First-principles data

We ran PBE0-D3(BJ)//ωB97X-D3(BJ) on the gas-phase reaction SiCl(CH3)3 + Si(NH2)4 → Si(CH3)3(NHSi(NH2)3) + HCl (second reactant: a molecular model of an amino group; surface modeled: silicon nitride) (remark: not checked against measurements) and found that its reaction enthalpy ΔHr (298 K) is 43.8 kJ/mol. We ran RPBE//PBE0-D3(BJ) on the gas-phase reaction CH2CHCHCO → CH2CHCH + CO (remark: not checked against measurements; a species has a lower, rearranged form) and found that its heat of reaction, ΔH, at 298 K is 276.1 kJ/mol. When the gas-phase reaction Pt(acac)2 + NH3 → Pt(NH2)(acac) + Hacac (acac: acetylacetonato) is calculated with ωB97M-V//PBE0-D3(BJ) (remark: not checked against measurements), the ΔrH(298 K) is 163.8 kJ/mol, the Gibbs free energy of reaction at 298 K and 1 bar is 144 kJ/mol, the Gibbs free energy of reaction at 500 K and 1 bar is 130 kJ/mol and the Gibbs free energy of reaction at 700 K and 1 bar is 115 kJ/mol. When the exchange reaction SiCl4(g) + AlI3(g) → SiCl3I(g) + AlClI2(g) is calculated with r2SCAN-D4//ωB97X-D3(BJ) (remark: not checked against measurements), the reaction enthalpy ΔHr (298 K) is 9.6 kJ/mol. When the gas-phase ligand exchange Cu(P(CH3)3)(acac) + AlH3 → CuH(P(CH3)3) + AlH2(acac) (acac: acetylacetonate) is calculated with ωB97M-V//ωB97X-D3(BJ) (remark: not checked against measurements), the reaction enthalpy ΔHr (298 K) is -138.4 kJ/mol, the ΔGr at 1 bar and 100 °C is -135.8 kJ/mol, the ΔGr at 1 bar and 200 °C is -136.0 kJ/mol, the ΔGr at 1 bar and 300 °C is -136.4 kJ/mol and the ΔGr at 1 bar and 400 °C is -136.9 kJ/mol. When the homogeneous gas-phase silylation step TiF4 + SiHCl3 → Ti(SiCl3)F3 + HF is calculated with r2SCAN-D4//ωB97X-D3(BJ) (remark: not checked against measurements), the reaction enthalpy ΔHr (298 K) is 203.6 kJ/mol. When the homogeneous gas-phase silylation step MoF6 + SiHCl3 → Mo(SiCl3)F5 + HF is calculated with CCSD(T)//ωB97X-D3(BJ) (remark: not checked against measurements), the reaction enthalpy ΔHr (298 K) is 78.2 kJ/mol. When the gas-phase reaction IrF6 + N2H4 → Ir(NH2NH)F5 + HF is calculated with PBE0-D3(BJ)//ωB97X-D3(BJ) (remark: the same calculation in ωB97M-V missed its lab check on transition metals' reaction enthalpies; spin-contaminated; strong spin-orbit coupling is left out), the reaction enthalpy ΔHr (298 K) is -225.5 kJ/mol.